Calculated properties

## Ga5BN6 [P-62m]
GLLB-SC results
calculated band gap: 3.41 eV